Relaxed structures from a DFT study of the reaction HCl* → Cl* + H* on Si-terminated tetragonal WSi2(112) precovered with 8.0 Cl per nm²

They can include metastable forms and reference structures, such as a clean host or a free molecule. Learned potentials proposed many of the starting structures, and made any amorphous part.

A slab (Cl10Si60W24), relaxed in rev-vdW-DF2 with the first 48 atoms held:
94
Lattice="12.8777 0 0 -3.2607 9.6582 0 0 0 25" pbc="T T F"
Si 3.079 3.092 6
Si 9.518 3.092 6
Si -0.154 6.311 6
Si 6.285 6.311 6
Si 3.051 9.531 6
Si 9.49 9.531 6
Si 5.51 2.3 6.67
Si 11.949 2.3 6.67
Si 2.276 5.519 6.67
Si 8.715 5.519 6.67
Si -0.957 8.739 6.67
Si 5.482 8.739 6.67
W 1.479 1.485 7.322
W 7.918 1.485 7.322
W 4.685 4.705 7.322
W 11.124 4.705 7.322
W 1.451 7.924 7.322
W 7.89 7.924 7.322
Si 3.887 0.671 7.973
Si 10.326 0.671 7.973
Si 0.654 3.89 7.973
Si 7.093 3.89 7.973
Si 3.86 7.109 7.973
Si 10.299 7.109 7.973
Si 3.085 3.098 8.643
Si 9.524 3.098 8.643
Si -0.148 6.317 8.643
Si 6.29 6.317 8.643
Si 3.057 9.537 8.643
Si 9.496 9.537 8.643
W 5.493 2.283 9.294
W 11.932 2.283 9.294
W 2.26 5.503 9.294
W 8.699 5.503 9.294
W -0.973 8.722 9.294
W 5.465 8.722 9.294
Si 1.462 1.468 9.946
Si 7.901 1.468 9.946
Si 4.668 4.688 9.946
Si 11.107 4.688 9.946
Si 1.435 7.907 9.946
Si 7.874 7.907 9.946
Si 3.893 0.676 10.616
Si 10.332 0.676 10.616
Si 0.66 3.896 10.616
Si 7.099 3.896 10.616
Si 3.866 7.115 10.616
Si 10.304 7.115 10.616
W 3.066 3.085 11.237
W 3.041 9.527 11.241
W 9.488 9.528 11.232
W 9.522 3.092 11.291
W -0.154 6.312 11.257
W 6.283 6.309 11.251
Si 2.24 5.531 11.894
Si 8.708 5.514 11.891
Si -0.934 8.71 11.916
Si 5.465 8.755 11.868
Si 5.504 2.283 12.021
Si 11.944 2.286 12.017
Si 11.142 4.699 12.64
Si 1.438 1.486 12.74
Si 1.451 7.917 12.711
Si 7.856 7.889 12.748
Si 7.889 1.488 12.788
Si 4.664 4.668 12.762
W 3.886 7.138 13.116
W 10.317 7.147 13.14
W 10.339 0.64 13.165
W 3.901 0.685 13.213
W 7.126 3.947 13.192
W 0.712 3.971 13.207
Si 3.112 3.079 13.809
Si 6.207 6.299 13.833
Si 3.05 9.478 13.829
Si 9.417 9.517 13.803
Si 9.475 3.229 13.86
Si -0.58 5.991 14.305
Si 2.541 5.452 14.472
Si 8.603 5.816 14.523
Si 5.508 8.789 14.5
Si -1.171 9.042 14.521
Si 10.978 1.917 15.146
Cl 0.038 2.905 15.437
Si 4.66 1.411 15.479
Cl 6.314 3.03 15.461
Cl -0.747 5.881 16.393
Cl 2.668 5.656 16.53
Cl 8.466 5.758 16.599
Cl 5.514 8.491 16.559
Cl -1.511 9.124 16.582
Cl 5.576 0.056 16.802
Cl 3.433 2.434 16.843
Cl 10.446 1.827 17.126
